Simulation summary

two-atom system of uncharged Br and Mo in free space, lowest-energy electronic solution found, head-on encounter, energy as E_CM; scalar-relativistic Hartree-Fock (remark: not checked against measurements); classical turning point at 1 eV 1.988 Å; classical turning point at 3 eV 1.888 Å; classical turning point at 10 eV 1.693 Å; classical turning point at 30 eV 1.449 Å; classical turning point at 100 eV 1.156 Å; classical turning point at 300 eV 0.889 Å
Zr-doped rutile TiO₂ (6 Zr replacing Ti in 8 formula units), one stress-free SQS cell, Cm symmetry, axes of ideal rutile with a ≤ b, monodomain, T = 0 K, fixed strain; PBEsol (remark: the same calculation in r2SCAN+rVV10 missed its lab check; the cell is polar, so this may be a frozen ferroelectric's response; undoped rutile TiO2 comes out much too soft); mean static relative permittivity 50.2; static dielectric tensor component ε_aa 51.4; static relative permittivity along the b axis 51.4; static relative permittivity along the c axis 47.7
anatase cell of 16 TiO₂ units with Ga occupying 3 of the Ti sites and 1 of the interstitial sites, stress-free P1 structure, lowest-energy arrangement identified; r2SCAN+rVV10 (remark: not checked against measurements); min(a, b, c) 3.807 Å; length of the second-longest cell vector 3.823 Å; longest cell parameter 9.452 Å; cell volume divided by the number of formula units 34.38 Å^3; maximum atomic displacement from ideal positions 0.49 Å
Al (Fm-3m), W on Al's site at the coherent twin boundary on (111), relative to its site in the bulk; RPBE on rescaled r2SCAN geometries (VASP) (remark: not checked against measurements; the reference site may not be converged); E_seg (hexagonal stacking, 0.0 Å from the fault midplane) -0.053 eV; segregation energy in a cubic-stacked layer 2.3 Å from the fault centre 0.233 eV